According to DFT-HSE06, CsRb3Gd4O8 [R-3m, #166] has a hole effective mass (harmonic mean over directions) of 1.013 m_0, a G_VRH of 45.10 GPa, a Hill Young's modulus EH of 114.1 GPa, an elastic modulus C11 of 181.6 GPa, an elastic modulus C12 of 53.79 GPa and an elastic modulus C13 of 32.30 GPa.

At the DFT-PBEsol level, RbMg4Sb3 [P4/mmm, #123] (uniaxially strained by -0.5% along [001]) shows a hole effective mass (harmonic mean over directions) of 0.515 m_0, an E_strain of 0.074 meV/atom and a uniaxial tensile stress (negative in compression) of -0.156 GPa.

At the rSCAN level, Rb2HfClBr5 [I4mm, #107] (remark: doubtful) shows a hole effective mass (harmonic mean over directions) of 1.331 m_0.

At the DFT-HSE06 level, Li2MgSiS4 [I-4, #82] ((001) in-plane biaxial strain of -2%) (remark: doubtful) shows a hole effective mass (harmonic mean over directions) of 1.607 m_0.